Simulation summary

compound	symmetry	case	observed	theory	result
Na5HoTe4	Pmmn	-	-	GGA-PBE	density 3.43 g/cm³
HNbSe$_2$	P6$_3$/mmc, no. 194	-	-	vdW-DF-cx	density 6.32 g/cm³; energy above competing phases -59 meV/atom
F$_6$KMo$_2$	I-4m2, no. 119	-	-	r2SCAN+U	density 3.50 g/cm³; energy above competing phases 147 meV/atom
CsPbSb	C2/m, no. 12	-	-	r2SCAN+rVV10	density 6.16 g/cm³; energy above competing phases -47 meV/atom; cohesive energy 2.69 eV/atom; states at Fermi level 0.11 per eV per atom
AgF$_4$Na	C2/m, no. 12	-	AgF4Na (KBrF4 type, I4/mcm): density 4.23 g/cm³ (powder, X-ray density)	r2SCAN meta-GGA	density 4.24 g/cm³; energy above competing phases 18 meV/atom; cohesive energy 3.12 eV/atom
KNbF$_6$ (potassium hexafluoroniobate)	Cmcm, no. 63	-	-	GGA-PBE	density 1.85 g/cm³; cohesive energy 5.03 eV/atom
Ir$_2$NaSi$_2$	I4/mmm, no. 139	-	-	r2SCAN meta-GGA	density 9.48 g/cm³; cohesive energy 5.60 eV/atom; states at Fermi level 0.45 per eV per atom
Ce3Ni2B2N3	I4/mmm	no spin	-	r2SCAN meta-GGA	density 7.79 g/cm³; cohesive energy 6.02 eV/atom; states at Fermi level 1.117 per eV per atom